A two-dimensional (2D) nanosheet of WSSe was studied in GGA-PBE (remark: doubtful), where its electron affinity equals 3.43 eV.

Within vdW-DF2, the Si<sub>Ta</sub><sup>0</sup> defect in TaSi<sub>5</sub>C<sub>6</sub> [P3m1, No. 156] (48-atom supercell) is found to have a density of states within about 0.4 eV of the Fermi level of 0.118 states/eV per atom.

The O<sub>i</sub><sup>0</sup> defect in AlB2-type HfB<sub>2</sub> [P6/mmm, No. 191] (24-atom simulation cell, B-rich chemical potentials) was studied in r²SCAN (remark: doubtful), where its formation energy equals 2.09 eV.

Within LDA, the Ni<sub>Mn</sub> defect in Co<sub>2</sub>Mn [P-3m1, No. 164] (substitution level 1/9) is found to have a lattice constant a of 2.394 Å, a lattice constant c of 5.874 Å, a mean distance from the doped site to its 12 nearest neighbours of 2.404 Å and a change in volume per atom of -0.084 %.

Within GGA-PBEsol, a neutral C vacancy (site 2 of 6) in SnSi5C6 [P3m1] (48-atom cell) is found to have a theoretical widest gap near the Fermi level of 0.302 eV and a theoretical gap between filled and empty levels of 0.302 eV.

Within GGA-PBE, a (010)-oriented GaIn<sub>2</sub>Sb<sub>3</sub> surface [Imm2, No. 44] (slab thickness = 13.8 Å) is found to have a theoretical smallest direct gap of 0.245 eV.

Within PET-MAD-S 1.6 (machine-learned potential), Pb substituting for In (next to 6 Te) in In4Te3 [R-3m] (1 in 16) is found to have a substitution energy of -0.16 eV.

Within LDA, Te substituting for As (site 4 of 4) in In3GaAs4 [R3m] (1 in 16) (remark: doubtful: it includes the strain energy of another functional's geometry) is found to have a substitution energy of 0.32 eV.

Within GGA-PBEsol, a (11-20)-oriented Cd<sub>5</sub>S<sub>3</sub>SeTe surface [R3m, No. 160] (slab thickness = 8.5 Å) is found to have an electron affinity of 4.26 eV.

Within GGA-PBEsol, the Va<sub>Mn</sub><sup>0</sup> defect in CoMnNa<sub>2</sub>As<sub>2</sub> [P-4m2, No. 115] (24-atom supercell) (remark: doubtful) is found to have a density of states within about 0.4 eV of the Fermi level of 0.528 states/eV per atom, a spin polarisation near the Fermi level of 5.54 %, a net spin moment of the cell of 2.262 μB and a largest spin moment on one atom of 2.446 μB.

Within rVV10, Na<sub>3</sub>Sb [Cmcm, No. 63] (at a (11-20) biaxial strain of -1.2%) is found to have a theoretical widest gap near the Fermi level of 0.450 eV and a theoretical gap between filled and empty levels of 0.450 eV. When unstrained Na3Sb (α, P63/mmc) is measured, the band gap is 1.1 eV.

Within r2SCAN+rVV10, 2H-ZnS is found to have a formation energy of -1.03 eV/atom. As measured, ZnS (zinc blende, F-43m) has a formation enthalpy of -203 kJ/mol (298 K).

The O<sub>N</sub> defect in ZrCdN<sub>2</sub> [R-3m, No. 166] (substitution level 1/14) was studied in GGA-PBEsol, where its lattice constant a equals 3.297 Å, its lattice constant c equals 16.25 Å, its mean distance from the doped site to its 6 nearest neighbours equals 2.411 Å and its change in volume per atom equals 0.511 %.

Within GGA-PBE, a (100)-oriented IrTaSi<sub>2</sub> surface [Pmn2<sub>1</sub>, No. 31] (slab thickness = 6.2 Å) is found to have a density of states within about 0.2 eV of the Fermi level of 0.640 states/eV per atom.

Within GGA-PBEsol, a (010)-oriented GaScN<sub>2</sub> surface [Pmc2<sub>1</sub>, No. 26] (slab thickness = 5.9 Å) is found to have a surface energy of 1.73 J/m2.

A two-dimensional (2D) nanosheet of BiSnSbSe<sub>4</sub> [R3m, No. 160] (2 ML) was studied in HSE, where its theoretical band gap equals 0.62 eV.